Calculated properties

With MVS, we obtain for magnesium incorporated on the niobium sublattice (Mg_Nb) in 2H-NbSe2 (P63/mmc, #194) (substituted fraction x = 1/8) a density of states within about 0.4 eV of the Fermi level of 0.571 states/eV per atom.
Calculations on Ca3Ag3PSb2 (P-62m, #189) with BEEF-vdW yield a formation energy of -0.67 eV per atom.
With PET-OMAD-S (machine-learned potential), we obtain for a neutral missing ruthenium atom (v_Ru) (next to 6 Al, 2 Nb and 6 Ru) in NbRu5NiAl5 (I-4m2, #119) (24-atom simulation cell, with respect to the elemental phases) a formation energy of 1.98 eV.
With r2SCAN+SOC, we obtain for TaFeSi (Pnma, #62) a density of states within about 0.4 eV of the Fermi level of 0.637 states/eV per atom.
With r2SCAN, we obtain for MgLaY (I4mm, #107) a density of states within about 0.4 eV of the Fermi level of 1.164 states/eV per atom.
Calculations on CsRbCa2H6 (Fm-3m) with r2SCAN yield a calculated band gap of 3.69 eV.
Calculations on BaBiAgSSe2 (Cmcm) with r2SCAN yield a volume of 26.9 Å³ per atom.
With AM05, we obtain for Zn5CdSnO8 (Immm, #71) a calculated band gap of 0.56 eV.
With r2SCAN, we obtain for the (10-10) surface of MgZrSb2 (P-3m1) (7.1 Å film) an electron affinity of 4.69 eV.
With HSE06, we obtain for a neutral missing tungsten atom (v_W) (site 2 of 5) in Ta2W5MoN8 (P1, #1) (32-atom simulation cell, with respect to the elemental phases) (remark: doubtful: it includes the strain energy of another functional's geometry) a formation energy of -2.24 eV.
Calculations on NaCaCrH6 (F-43m) with DSH yield a calculated widest gap near the Fermi level of 5.310 eV, a calculated gap between filled and empty levels of 5.310 eV and a largest spin moment on one atom of 2.392 μB.
Calculations on a neutral germanium-on-tin antisite (Ge_Sn) (next to 3 S and 3 Se) in SnGeSSe3 (P3m1, #156) (36-atom host supercell) with HSE06+D3(BJ) yield a calculated widest gap near the Fermi level of 0.543 eV and a calculated gap between filled and empty levels of 0.543 eV.
Calculations on Nb6SnPb (Pm-3) with r2SCAN+rVV10 yield a formation energy of -0.12 eV per atom.
Calculations on KMgSbCl6 (P312) with PBEsol yield a mean electron effective mass of 1.22 electron masses.
With PBEsol+U, we obtain for O substituting for C in Ti2AlC MAX phase (P63/mmc) (1 in 8) a density of states within about 0.4 eV of the Fermi level of 0.396 states/eV per atom.
Calculations on HgZnSe2(100) surface (Pna21, #33) (slab thickness = 10.7 Å) with BLYP+D3 yield an electron affinity of 4.26 eV.
Calculations on a 2D slab of NbMoS2Se2 (C2/m, #12) (2 ML) with r2SCAN+D3(BJ) yield a cleavage energy of 0.48 J/m².
Calculations on Ti4C3S (P63/mmc) with PBEsol yield a density of states within about 0.4 eV of the Fermi level of 0.266 states/eV per atom.
Calculations on Cr2GaN(11-20) surface (R3m, #160) (slab thickness = 5.7 Å) with PBEsol yield a surface energy of 1.94 J/m².
With PBEsol, we obtain for a neutral Hf vacancy (next to 6 N) in Hf4BN3 (Pm-3m) (32-atom cell) a density of states within about 0.4 eV of the Fermi level of 0.203 states/eV per atom.
With PBEsol, we obtain for Mg2GaGe (P21/m, #11) a density of states within about 0.4 eV of the Fermi level of 0.269 states/eV per atom.
Calculations on LiCdBO3(110) surface (P-1, #2) (slab thickness = 4.4 Å) with GAM (remark: doubtful: it includes the strain energy of another functional's geometry) yield a surface energy of 0.78 J/m².
Calculations on a 2D slab of Ni5AsTe2 (I4/mmm, #139) (1-layer) with rMS-RPBEl yield a density of states within about 0.2 eV of the Fermi level of 0.686 states/eV per atom.
With vdW-DF-C09, we obtain for BaCoTaO5(110) surface (C2/c, #15) (slab thickness = 10.6 Å) a net magnetic moment of 0.50 μB per atom.
Calculations on Zn2ZrF8 (C2/m, #12) with WC (remark: doubtful) yield a hole mass (harmonic mean over directions) of 2.683 m_e.
With HSE06, we obtain for Sc2Ta3C4 (C2/m, #12) (remark: doubtful: it includes the strain energy of another functional's geometry) a formation energy of -0.84 eV per atom.
With optB88-vdW, we obtain for a 2D slab of HfPt2Se3Te3 (Cm, #8) (1-layer) (remark: doubtful) an electron affinity of 4.55 eV.
Calculations on a sheet of HfZrSe2Te2 (Pm) (1 layer) with LDA yield a density of states within about 0.2 eV of the Fermi level of 0.213 states/eV per atom.
Calculations on Ti4Nb3C3N4 (I4mm, #107) with r2SCAN yield a formation energy of -1.36 eV per atom.
With PBEsol, we obtain for Zr2Ir3In2 (Cm, #8) a volume of 18.6 Å³ per atom.
Calculations on Fe3Pd5(110) surface (P4/mmm, #123) (slab thickness = 5.7 Å) with r2SCAN yield a work function of 4.63 eV.
Calculations on Ca6Pt5Ag(010) surface (Cmmm, #65) (slab thickness = 22.0 Å) with HSE06 (remark: doubtful: it includes the strain energy of another functional's geometry) yield a surface energy of 0.75 J/m².